DFT results

formula, symmetry, lab value, theory, elastic shear modulus [GPa], Young's modulus [GPa]
CaMn2As2, P-3m1, -, r2SCAN meta-GGA, 39.7, 97
EuNbO2N, P4/mmm, -, r2SCAN meta-GGA, 115, 290
GdBO3, P21/m, -, r2SCAN meta-GGA, 37, 101
zincblende CdSe, -, "CdSe (F-43m): Young's modulus 53 GPa (film, on GaSb (211)B substrate, nanoindentation); CdSe (P63mc): shear modulus 15.3 GPa", r2SCAN meta-GGA, 15, 42
tetragonal Pt2Si, -, -, r2SCAN meta-GGA, 75, 203
Zr6NiSb2, P-62m, -, r2SCAN meta-GGA, 66.6, 169
La2IrAu3Ga4, P4mm, -, r2SCAN meta-GGA, 27, 74
Fe2Be3Ga, R-3m, -, r2SCAN meta-GGA, 137, 315
ZrTi2O3, P-62m, -, DFT (PBE), 120, 300
Zr2V3N3, C2, -, DFT (PBE), 110, 285
TiTa3B2N2, Pmmn, -, r2SCAN meta-GGA, 193, 480
Na2ZnSe2, Ibam, -, r2SCAN meta-GGA, 12.8, 34